Calculated properties

tin zirconium oxide SnZrO3 (#221) by DFT (LDA) → volume per atom 13.8 A^3/atom
SnSi7C4Ge4 (#156) by SevenNet-l3i5 (machine-learned potential) → volume per atom 16.2 A^3/atom